DFT results

Y$_3$C$_2$I(11$\bar{2}$0) [No. 164], thickness t = 7.5 Å | DFT-r2SCAN | ionization energy: 2.87 eV
α-Si$_3$N$_4$, Ga$_\text{Si}$ defect (site 1 of 2), substituted fraction x = 1/12 | DFT-PBEsol | lattice constant a: 7.848 Å | lattice constant c: 5.654 Å | mean distance from the doped site to its 4 nearest neighbours: 1.878 Å | change in volume per atom: 2.107 %
niobium tungsten sulfide (NbW$_3$S$_8$) [No. 8], ultrathin sheet, layer count 1 | PBE+D3(BJ) | work function: 5.72 eV
ordered W$_{0.5}$Mo$_{0.5}$SSe [No. 8], V$_\text{W}$[0] defect, supercell of 36 atoms | r2SCAN+D3(BJ) | mean outward shift of the defect site's first shell of neighbours: 0.014 Å | largest shift of a host atom: 0.135 Å